## FeSi-type ruthenium monosilicide, Ag$_{i}$
r2SCAN results
remark: the guest may have taken a host atom's site
distance from the Ag atom to its nearest neighbour, Si (charge +1): 2.28 Å